1. zincblende gallium monophosphide (F-43m, #216), magnesium–magnesium complex (Mg(Ga)–Mg(Ga)), charge -1, spin 1/2, about C2v symmetry, nucleus: P with 4 Ga at 2.35 to 2.37 Å, 3.76 Å from the atom with the most spin, mean of 4 alike: r2SCAN on HSE06 geometries (remark: probably depends on the cell's size; the isotropic part lacks core polarization) isotropic component of the phosphorus-31 hyperfine tensor 10.6 MHz, anisotropic part of the ³¹P hyperfine tensor, (A∥ − a_iso)/2 9.62 MHz